Calculated properties

## TiN (Fm$\bar{3}$m, cubic), under a constant hydrostatic tension of 2 GPa, in shear on (110) along [1-10], other stresses relaxed, stress and strain counted from the hydrostatic state
r2SCAN results
remark: past the first instability in r2SCAN
lowest Christoffel eigenvalue ρv² over all propagation directions at 14% shear strain: 86.6 GPa
lowest Christoffel eigenvalue ρv² over all propagation directions at 17.5% shear strain: 35.0 GPa

## RhAl (Pm-3m), cleavage on the (110) plane, cut between atomic planes 2.10 Å apart, with Rh and Al outermost on both sides
r2SCAN results
remark: not checked against measurements
relaxed work of separation W$_{sep}$ in the 1×1 surface cell (both surfaces combined): 4.00 J m-2
unrelaxed work of separation (both surfaces combined): 4.24 J m-2
critical cleavage stress σ$_{c}$ for rigid separation: 30.8 GPa
opening displacement at peak traction: 0.5 angstrom
unrelaxed cleavage energy per broken bond: 0.41 eV

## hydrogen-covered (111) surface of silicon, reaction SnCl4(g) + H* → SnCl3* + HCl(g) (exchange with a surface group; the two bonds swap partners) at a surface Si atom, 1.15 nm² cell
transition-state theory on HSE06-D3(BJ)//r2SCAN+rVV10 with a ωB97M-V cluster correction results
remark: not checked against measurements; other bonds change too
log10 of the number of barrier crossings per second per free site from the gas at 1 Torr and 400 °C: -10.1
log10 of the number of barrier crossings per second per free site from the gas at 1 Torr and 600 °C: -7.3
log10 of the number of barrier crossings per second per free site from the gas at 1 Torr and 800 °C: -5.5
log10 of the number of barrier crossings per second per free site from the gas at 1 Torr and 1000 °C: -4.2
base-10 log of the elementary-step rate constant, in s⁻¹, from the adsorbed initial state at 400 °C: -1.9
base-10 log of the elementary-step rate constant, in s⁻¹, from the adsorbed initial state at 600 °C: 1.5

## Cu2Al3 (P-3m1)
HSE06 results
remark: not checked against measurements
total Fermi surface area, summed over both spins: 22.3 Å⁻²
Fermi velocity averaged over the Fermi surface: 12.4 ×10⁵ m/s
DOS at E$_{F}$: 0.174 states/(eV atom)

## ($\bar{1}$11)-oriented monoclinic HfO$_{2}$ after surface hydroxylation (2.3 × 10¹⁴ terminal and 2.3 × 10¹⁴ bridging OH groups/cm²), N atom (in C8H25N4Sn; bonded to 2 C and Sn) of reacted Sn(NMe2)4 (turned into C8H25N4Sn (with H from the slab, on Hf and O)), coverage 0.76 per nm²
r2SCAN ΔSCF on r2SCAN+rVV10 geometries results
remark: not checked against measurements; other products may be lower
N 1s BE shift vs. N bonded to 2 C and Sn in Sn(NMe2)4(g): -0.25 eV
N 1s core-electron binding-energy shift excluding final-state relaxation, relative to N coordinated by 2 C and Sn in gas-phase Sn(NMe₂)₄: 0.60 eV
final-state (screening) part of the N 1s shift (relative to N bonded to 2 C and Sn in gaseous Sn(NMe2)4): -0.85 eV

## BN (F$\bar{4}$3m, cubic), missing boron atom, charge -2, spin 1/2, about C3v symmetry, nucleus: N with 4 B at 1.56 to 1.59 Å, 2.44 Å from the atom with the most spin, mean of 3 alike
PBEsol on HSE06 geometries results
remark: not a gapped ground state in this method
isotropic ¹⁴N hfcc: 5.64 MHz
nitrogen-14 anisotropic hyperfine parameter (A∥ − a)/2: 1.90 MHz
¹⁴N NQCC: -0.10 MHz
Voronoi spin population of the atom: 0.031 electrons

## AlRu (Pm$\bar{3}$m, cubic), free-standing (111) slab, 1.12 nm thick,, 13 atomic layers, both faces Al-terminated, with 6.5 Cl atoms/nm² adsorbed in an ordered layer on the top face
PBEsol on rescaled r2SCAN geometries results
remark: this method missed its lab check on elements' work functions
WF (avg. of top and bottom faces): 4.77 eV

## AlN(10$\bar{1}$0) slab with each top Al terminated by a single NH$_{2}$ and each top N by a single H, surface N atom (bonded to 3 H and Al; donating an H bond to Cl, donating an H bond to N; 0.1 Å above the adsorbate-free surface's top heavy atom) beside reacted HCl (split into Cl (with no bond to the surface) and H (on N)), coverage 1.08 per nm²
HSE06 ΔSCF on r2SCAN+rVV10 geometries results
remark: its lab check passed, but had no case like this; other products may be lower
nitrogen 1s ionisation energy referred to the adsorbate-free surface's vacuum level after calibration against a single measured line: 404.07 eV
N 1s binding energy shift relative to the substrate peak: 3.13 eV

## H atom transfer from adsorbed SiHBr to the Si-terminated Mo$_{3}$Si(110) surface, leaving SiBr*
RPBE//rev-vdW-DF2 results
remark: not checked against measurements
reaction energy for separately adsorbed reactants and products: 0.25 eV

## thermal ALD of iridium from (ethylcyclopentadienyl)(1,3-cyclohexadiene)iridium(I) and H$_{2}$O on Ir(111), doses: 10 Pa for 2 s then 100 Pa for 10 s, with 5 s purges, chd: 1,3-cyclohexadiene
a mean-field microkinetic model on r2SCAN+rVV10//rev-vdW-DF2 (worse than guessing on published processes) results
remark: this model missed its lab check; the model has no sink for the precursor's carbon, so any that stays limits growth; no growth of Ir; that may be false, as this functional puts deposition too far uphill
net Ir growth per cycle at 100 °C: 0.00 atoms/nm²
net Ir growth per cycle at 300 °C: 0.11 atoms/nm²

## outward hopping of N atoms at the Al$_{3}$Sc(111) surface with Al/Sc termination, the most weakly bound atom of an adsorbed layer of 4.6 N atoms/nm² (4 per cell), with the others left on the surface, from its most stable site 2.15 to 4.3 Å deep to that up to 2.15 Å deep
rev-vdW-DF2 + harmonic transition-state theory results
remark: not checked against measurements
log₁₀(k/s⁻¹) at 200 °C: 1.9
log₁₀(k/s⁻¹) at 300 °C: 3.8
log₁₀(k/s⁻¹) at 400 °C: 5.2

## bare Cu(111), MoO2Cl2 adsorbed on a full inhibitor layer of acetylacetone (enol) (bound by Hacac → C5H7O2* + ½ H2; 2.7 per nm²), 1.48 nm² cell, gas at 10 Pa
transition-state theory on optB88-vdW//r2SCAN+rVV10 results
remark: not checked against measurements; the adsorbed precursor is ionized, so this holds only at about one per cell; with estimated vibrations
log10 θ$_{eq}$ of the intact molecule at 400 °C, neglecting reactions: -8.0

## amorphous SiO2 with 4.1 OH per nm², etch step (*O)3Si(OH) + HCl(g) + H2O(g) → (*O)3SiCl + H2O(g) + H2O(g) (HCl replacing OH, with H2O as the proton's relay), at a site where one Si atom starts bonded to O at 1.59, O at 1.61, O at 1.64, O at 1.65 Å, 1.45 nm² cell
ωB97M-V//r2SCAN+rVV10 results
remark: r2SCAN+rVV10 missed its lab check on barriers; a higher saddle may lie on the way; one patch of a glass that a learned potential made; one site of one small amorphous model; the saddle covers only a later part of the step; the saddle covers only part of the step; the surface is metastable, as it has a lower form
reverse barrier from the adsorbed products: 0.36 eV

## amorphous InGaZnO4 of low density (5.53 g/cm³), Ga atom (bonded to 4 O; 3.27 Å from the defect) at interstitial H (charge +1; as a hydroxyl; nearest metals Ga at 2.4 Å, In at 2.7 Å, Ga at 2.8 Å, Zn at 2.9 Å and Ga at 2.9 Å)
LAK on r2SCAN geometries results
remark: such values missed their lab check; a learned potential made the glass
gallium-71 quadrupolar coupling C_Q: -11.2 MHz

## gas-phase dissociation SiMe(OMe)2 → SiMe(OMe) + OCH3
B2GP-PLYP-D3(BJ)//ωB97X-D3(BJ) results
remark: not checked against measurements
bond dissociation energy (BDE) at 0 K: 3.37 eV

## gaseous Ru(Me-amd)(CO), name: carbonyl(N,N'-dimethylacetamidinato)ruthenium
binary-encounter-Bethe (BEB) theory on Hartree-Fock orbitals with an ωB97M-V threshold results
remark: not checked against measurements; Hartree-Fock's electronic state may differ from DFT's
peak value of the total electron ionisation cross-section Q$_{ion}$: 22.8 Å²
energy of the electron-impact ionisation cross-section maximum: 79 eV